## the aqueous cleavage of the Si-O bond of SiF3-OSi(CH3)3 (a cluster model of a silylated oxide or low-k film) by F⁻, 3 further explicit waters, etchant at 1 mol/L, associative path
LC-ωPBE-D3(BJ)/SMD//B3LYP-D4 results
remark: this method missed its lab check
G_rel of the 1st intermediate (adduct, T = 25 °C, referenced to separated reactants): -8.7 kJ mol⁻¹
Gibbs free energy change ΔG on going from the separated reactants to the second TS (Si–O bond formation) at 25 °C: 10.2 kJ mol⁻¹
free energy of intermediate 2 (an adduct) with respect to the isolated reactants at 25 °C: 2.8 kJ mol⁻¹
ΔG(TS3, 3 H transfers) vs. separated reactants at 25 °C: 35.1 kJ mol⁻¹
free energy of adduct intermediate IM3 with respect to the isolated reactants at 25 °C: 10.3 kJ mol⁻¹
G(TS4) − G(separated reactants) for Si-O cleavage at 25 °C: 20.0 kJ mol⁻¹